First-principles data

amorphous InGaZnO4 with a low mass density of 4.75 g cm⁻³, O atom (bonded to 2 Ga and 1 Zn; 3.92 Å from the defect) at interstitial H (charge +1; as a hydroxyl; nearest metals Zn at 2.4 Å, Zn at 2.4 Å, Ga at 2.7 Å, In at 2.9 Å and Zn at 3.4 Å) | LAK on r2SCAN geometries (remark: such values missed their lab check; a learned potential made the glass) | NQCC C_Q for ¹⁷O: 5.20 MHz